Computed values

the transition state for gas-phase ligand exchange between RuOF<sub>4</sub> and SiCl<sub>4</sub> to give RuOClF<sub>3</sub> and SiCl<sub>3</sub>F (singlet path) was studied in ωB97X-D3(BJ), where its Ru-F distance (breaking bond) equals 1.95 Å, its Mayer bond order for the Ru-F bond being cleaved equals 0.53, its Si-Cl distance (breaking bond) equals 2.15 Å, its Mayer bond order for the Si-Cl bond being cleaved equals 0.84, its length of the forming Ru–Cl bond equals 2.48 Å and its MBO(Ru···Cl) for the bond being formed equals 0.57. an intermediate in the gas-phase formation of RuF4I and SiH2FI from RuF5 and SiH2I2 via ligand exchange (quartet, with both the old and the new bonds) was studied in ωB97X-D3(BJ), where its Ru-F internuclear distance for the bond broken in going from reactants to products equals 2.30 Å, its ruthenium-fluorine bond order from Mayer analysis for the bond that the reaction breaks equals 0.17, its Si-I internuclear distance for the bond broken in going from reactants to products equals 2.46 Å, its silicon-iodine bond order from Mayer analysis for the bond that the reaction breaks equals 0.97, its d(Ru–I) for the bond formed by the reaction equals 2.84 Å and its Mayer bond order of the new Ru–I bond made by the reaction equals 0.44. Within ωB97X-D3(BJ), the gas-phase protonolysis TS for Ru(CH<sub>3</sub>O)F<sub>4</sub> + CH<sub>3</sub>OH → Ru(CH<sub>3</sub>O)<sub>2</sub>F<sub>3</sub> + HF (doublet path) (remark: spin-contaminated) is found to have a Ru-F distance (breaking bond) of 2.14 Å, a Mayer bond order for the Ru-F bond being cleaved of 0.40, a H-O distance (breaking bond) of 1.33 Å, a Mayer bond order for the H-O bond being cleaved of 0.32, a length of the forming Ru–O bond of 1.96 Å and a MBO(Ru···O) for the bond being formed of 0.72. Within ωB97X-D3(BJ), the gas-phase protonolysis TS for RuO(NH<sub>2</sub>)F<sub>3</sub> + NH<sub>3</sub> → RuO(NH<sub>2</sub>)<sub>2</sub>F<sub>2</sub> + HF (singlet path) is found to have a Ru-F distance (breaking bond) of 2.32 Å, a Mayer bond order for the Ru-F bond being cleaved of 0.36, a H-N distance (breaking bond) of 1.27 Å, a Mayer bond order for the H-N bond being cleaved of 0.47, a length of the forming Ru–N bond of 2.01 Å and a MBO(Ru···N) for the bond being formed of 0.78.